First-principles data

DFT (r2SCAN) run on zinc-blende SiGe (F-43m), Sb on Si's site next to interstitial O, an ordered alloy, charge -1 (remark: such values missed their lab check; one k-point can split like atoms by about 0.3 eV) finished: initial-state Ge 2p binding-energy shift from the perfect crystal (one atom 5.5 Å from the defect's centre) = -0.33 eV, initial-state Si 2p binding-energy shift from the perfect crystal (one atom 5.7 Å from the defect's centre) = -0.32 eV